First-principles data

Compound	Case	Functional	Remark	Result
amorphous In-Ga-O with In:Ga = 3:1	In atom (bonded to 5 O; 3.76 Å from the defect) at an O vacancy holding one H (charge +1; as H on metal; the missing O was bonded to 3 In and 1 Ga; nearest metals In at 2.0 Å, In at 2.2 Å, In at 2.3 Å, Ga at 2.9 Å and In at 3.7 Å)	HSE06 on r²SCAN geometries	such values missed their lab check, which had only other elements; a learned potential made the glass	QCC C_Q for In-115 364 MHz
SiCl4 on the bare NiAl(110) surface	not dissociated, surface concentration 1.08E14 cm-2	r²SCAN+rVV10	this method missed its lab check; at best metastable, as a reacted form is lower in r2SCAN+rVV10	E_ads (negative for stable adsorption) -0.37 eV